Calculations on a nanosheet of GeBiSbTe2Se2 with LAK yield a CBM depth below vacuum of 4.71 eV.

With AM05, we obtain for Cd2SeS [Pmn2_1, No. 31] a ΔE_f of -0.59 eV per atom.

With DFT-PBEsol, we obtain for the Y2PtPdBi2(11-20) surface [R3m, No. 160] (4.7 Å film) a specific surface energy of 1.11 J m-2.

With PBE+D3(BJ), we obtain for a nanosheet of Al2SeS [R3m, No. 160] (4 layers) (remark: doubtful) a CBM depth below vacuum of 4.06 eV.

With AM05, we obtain for NiPdGe2 [Pmn2_1, No. 31] (remark: doubtful: it includes the strain energy of another functional's geometry) a ΔE_f of -0.40 eV per atom.

With DFT (LDA), we obtain for a neutral interstitial copper atom in W2S3Te [P3m1, No. 156] (24-atom cell, from the pure elements) (remark: doubtful: it includes the strain energy of another functional's geometry) an energy of formation of 1.82 eV.

Calculations on the IrAgSi2(100) surface [Pmn2_1, No. 31] (7.1 Å film) with DFT-PBEsol yield a D(E) averaged from about 0.2 eV below to about 0.2 eV above E_F of 0.271 states/eV per atom.

With SevenNet-0 (machine-learned potential), we obtain for a zinc dopant on an aluminum site (site 1 of 6) in Ta2NbWAl12 [Pmmm, No. 47] (1 in 24) a substitution energy E_sub of 0.73 eV.

In experiments on CsCl (Pm-3m), the band gap is 8.2 eV. With HSE06@PBE, we obtain for rock-salt caesium chloride a theoretical E_gap of 6.27 eV.

With DFT-PBE, we obtain for an aluminum dopant on a silicon site (site 1 of 2) in MgSiO3 (magnesium metasilicate) [Imm2, No. 44] (1 in 6) (remark: doubtful) a net spin magnetization integrated over the cell of 0.962 μ_B.

With PET-OMat-S (machine-learned potential), we obtain for a phosphorus dopant on a sulfur site in α-tin(II) sulfide (under +2.4% of biaxial strain in the (100) plane, 1 in 16) (remark: doubtful: it includes the strain energy of another functional's geometry) a substitution energy E_sub of 1.45 eV.

With DFT-PBE, we obtain for a cadmium dopant on a copper site in MgCuP [Pnma, No. 62] (1 in 8) a theoretical energy gap between occupied and unoccupied states of 0.000 eV.

Calculations on Rb2LiAu3 [P-3m1, No. 164] with DFT-PBEsol (remark: doubtful: it includes the strain energy of another functional's geometry) yield a ΔE_f of -0.19 eV per atom.

With DFT (r2SCAN), we obtain for Si7C [P-43m] a V/N of 17.3 Å3/atom.

Calculations on the AgCu2Sn(100) surface [Pmn2_1, No. 31] (6.7 Å film) with DFT-PBEsol yield a work function φ of 4.64 eV.

Calculations on a bismuth dopant on a silicon site (site 3 of 4) in SiO2 (silicon dioxide) [P1, No. 1] (12.5% Bi) with DFT-PBEsol yield a net spin magnetization integrated over the cell of 1 μ_B and a largest atomic spin magnetic moment of 0.256 μ_B.